Calculated properties

According to LAK on r2SCAN geometries, an O atom (bonded to 1 In and 2 Ga; 2.71 Å from the defect) at interstitial H (charge -1; as H on metal; nearest metals Zn at 1.5 Å, Ga at 2.5 Å, Ga at 2.7 Å, In at 2.9 Å and Ga at 3.0 Å) in amorphous phase of InGaZnO₄ (3 K/ps quench) (remark: such values missed their lab check; a learned potential made the glass; usually not the lowest form at this charge; includes a lasting rearrangement of the glass) has a ¹⁷O quadrupole coupling C_Q (eQV_zz/h) of 5.40 MHz.